{"formula": "KNaMoO4", "sg": "P2_1/m", "xc": "r2SCAN shifted to the HSE06 gap", "onset of direct absorption at 1 per μm [eV]": 6.12, "calculated onset above band gap [eV]": 0.10, "onset of direct absorption at 10 per μm [eV]": 6.18, "direct absorption at 589 nm [per μm]": 0.00, "efficiency of an ideal solar cell 0.5 μm thick by direct absorption [%]": 0.0}